First-principles data

DFT (PBEsol) gives TiPtAl<sub>2</sub> intermetallic (Fm-3m) (remark: without LO-TO splitting) an ω<sub>max</sub>(Γ) of 327 cm⁻¹.
DFT (PBE) gives InCu<sub>7</sub>O<sub>4</sub> (indium copper oxide) (P2/m) (uniaxial strain ε = +1.5% along [001]) (remark: doubtful: the gap is so narrow that the bands may be inverted) an effective mass of electrons of 0.19 m0.